r2SCAN meta-GGA gives Ni4 Sn1 Zr1 in F4̄3m an orbital-resolved DOS at EF for Zr 4d (eV⁻¹ per Zr atom) of 0.62, an orbital-resolved DOS at EF for Ni 3d (eV⁻¹ per Ni atom) of 0.75, an orbital-resolved DOS at EF for Sn 5s (eV⁻¹ per Sn atom) of 0.032 and an orbital-resolved DOS at EF for Sn 5p (eV⁻¹ per Sn atom) of 0.69.
r2SCAN meta-GGA gives Al1 Mo1 V2 in P4/mmm an orbital-resolved DOS at EF for V 3d (eV⁻¹ per V atom) of 1.02, an orbital-resolved DOS at EF for Mo 4d (eV⁻¹ per Mo atom) of 0.41 and an orbital-resolved DOS at EF for Al 3p (eV⁻¹ per Al atom) of 0.085.
r2SCAN meta-GGA predicts that Cu8Au4Ga in Pmm2 has an orbital-resolved DOS at EF for Cu 3d (eV⁻¹ per Cu atom) of 0.089, an orbital-resolved DOS at EF for Au 5d (eV⁻¹ per Au atom) of 0.068, an orbital-resolved DOS at EF for Ga 4s (eV⁻¹ per Ga atom) of 0.11 and an orbital-resolved DOS at EF for Ga 4p (eV⁻¹ per Ga atom) of 0.35.
r2SCAN meta-GGA predicts that Hf1 Ir2 Ti1 in Cmcm has an orbital-resolved DOS at EF for Hf 5d (eV⁻¹ per Hf atom) of 0.55, an orbital-resolved DOS at EF for Ti 3d (eV⁻¹ per Ti atom) of 0.88 and an orbital-resolved DOS at EF for Ir 5d (eV⁻¹ per Ir atom) of 0.31.
r2SCAN meta-GGA predicts that Rh2ZnSn4 in R-3m has an orbital-resolved DOS at EF for Rh 4d (eV⁻¹ per Rh atom) of 0.37, an orbital-resolved DOS at EF for Zn 3d (eV⁻¹ per Zn atom) of 0.011, an orbital-resolved DOS at EF for Sn 5s (eV⁻¹ per Sn atom) of 0.062 and an orbital-resolved DOS at EF for Sn 5p (eV⁻¹ per Sn atom) of 0.35.
r2SCAN meta-GGA gives Pd5 Sn2 Sr1 in Immm an orbital-resolved DOS at EF for Sr 4d (eV⁻¹ per Sr atom) of 0.35, an orbital-resolved DOS at EF for Pd 4d (eV⁻¹ per Pd atom) of 0.31, an orbital-resolved DOS at EF for Sn 5s (eV⁻¹ per Sn atom) of 0.054 and an orbital-resolved DOS at EF for Sn 5p (eV⁻¹ per Sn atom) of 0.64.
r2SCAN meta-GGA predicts that Eu2 Pt3 Si5 in Ibam has an orbital-resolved DOS at EF for Eu 5d (eV⁻¹ per Eu atom) of 0.29, an orbital-resolved DOS at EF for Eu 4f (eV⁻¹ per Eu atom) of 0.97, an orbital-resolved DOS at EF for Pt 5d (eV⁻¹ per Pt atom) of 0.14 and an orbital-resolved DOS at EF for Si 3p (eV⁻¹ per Si atom) of 0.18.
r2SCAN meta-GGA predicts that Ag1 Cr2 Pd9 in P4/mmm has an orbital-resolved DOS at EF for Cr 3d (eV⁻¹ per Cr atom) of 1.77, an orbital-resolved DOS at EF for Pd 4d (eV⁻¹ per Pd atom) of 1.27 and an orbital-resolved DOS at EF for Ag 4d (eV⁻¹ per Ag atom) of 0.13.
r2SCAN+rVV10 predicts that Nb3 Se2 Te4 in P3m1 has an orbital-resolved DOS at EF for Nb 4d (eV⁻¹ per Nb atom) of 0.89, an orbital-resolved DOS at EF for Te 5s (eV⁻¹ per Te atom) of 0.005, an orbital-resolved DOS at EF for Te 5p (eV⁻¹ per Te atom) of 0.11 and an orbital-resolved DOS at EF for Se 4p (eV⁻¹ per Se atom) of 0.14.
r2SCAN meta-GGA gives Pd1 Rh1 Sr4 in C2/c an orbital-resolved DOS at EF for Sr 4d (eV⁻¹ per Sr atom) of 0.50, an orbital-resolved DOS at EF for Rh 4d (eV⁻¹ per Rh atom) of 0.24 and an orbital-resolved DOS at EF for Pd 4d (eV⁻¹ per Pd atom) of 0.089.
r2SCAN meta-GGA gives Co2 Sc1 Zn10 in Cmcm an orbital-resolved DOS at EF for Sc 3d (eV⁻¹ per Sc atom) of 1.24, an orbital-resolved DOS at EF for Co 3d (eV⁻¹ per Co atom) of 1.30 and an orbital-resolved DOS at EF for Zn 3d (eV⁻¹ per Zn atom) of 0.012.
r2SCAN meta-GGA predicts that La5Mg8Si8 in C2/m has an orbital-resolved DOS at EF for La 5d (eV⁻¹ per La atom) of 0.69, an orbital-resolved DOS at EF for La 4f (eV⁻¹ per La atom) of 0.048 and an orbital-resolved DOS at EF for Si 3p (eV⁻¹ per Si atom) of 0.090.
r2SCAN meta-GGA predicts that In2 La1 Rh1 in Cmcm has an orbital-resolved DOS at EF for La 5d (eV⁻¹ per La atom) of 0.52, an orbital-resolved DOS at EF for La 4f (eV⁻¹ per La atom) of 0.057, an orbital-resolved DOS at EF for Rh 4d (eV⁻¹ per Rh atom) of 0.27, an orbital-resolved DOS at EF for In 5s (eV⁻¹ per In atom) of 0.056 and an orbital-resolved DOS at EF for In 5p (eV⁻¹ per In atom) of 0.25.
r2SCAN meta-GGA predicts that Fe5Pt4 in I4/mmm has an orbital-resolved DOS at EF for Fe 3d (eV⁻¹ per Fe atom) of 0.36 and an orbital-resolved DOS at EF for Pt 5d (eV⁻¹ per Pt atom) of 0.18.
r2SCAN meta-GGA gives TaNb14Pt in Cmmm an orbital-resolved DOS at EF for Ta 5d (eV⁻¹ per Ta atom) of 0.98, an orbital-resolved DOS at EF for Nb 4d (eV⁻¹ per Nb atom) of 0.93 and an orbital-resolved DOS at EF for Pt 5d (eV⁻¹ per Pt atom) of 0.25.
r2SCAN+rVV10 gives I4 Pt1 Sr4 in C2/m an orbital-resolved DOS at EF for Sr 4d (eV⁻¹ per Sr atom) of 0.29, an orbital-resolved DOS at EF for Pt 5d (eV⁻¹ per Pt atom) of 0.018 and an orbital-resolved DOS at EF for I 5p (eV⁻¹ per I atom) of 0.030.